trigonal Cd3MgO4 [P3m1] | GGA-PBEsol (remark: without LO-TO splitting) | highest phonon wavenumber at q = 0 (without LO–TO splitting) 556 1/cm
rhombohedral V2Ti2HfN5 [R-3m], +0.8% uniaxial strain along [0001] | r²SCAN | a 3.021 angstrom | c 36.60 angstrom | crystal density 7.684 g cm⁻³ | nearest-neighbor distance averaged over all atoms 2.114 angstrom | shortest Hf–neighbor distance in the first coordination shell 2.180 angstrom | largest Hf–ligand distance in the first coordination shell 2.180 angstrom
TiSiC2 [P63mc] | PET-OMAD-S (machine-learned potential) (remark: without LO-TO splitting) | highest phonon wavenumber at q = 0 (without LO–TO splitting) 785 1/cm
hexagonal BiSnNi2 [P-6m2], at 8 GPa | r²SCAN | cell volume per atom 17.0 A^3/atom
tetragonal In2Ni9Sm [P4/mbm] | GGA-PBE | cell volume per atom 13.8 A^3/atom
Zr2TiGeO8 [Cm], at 15 GPa | rigid-ion Morse (force field) | cell volume per atom 12.5 A^3/atom
Sn2SiC3 [Cm] | PW91 (remark: doubtful: it includes the strain energy of another functional's geometry) | E_f 0.53 eV/atom
fluorite-type LuH2 [Fm-3m] | GGA-PBEsol | near-Fermi-level density of states (DOS, window half-width ≈ 0.2 eV) 0.192 states/eV per atom | avg. Fermi velocity vF 7.191 10⁵ m/s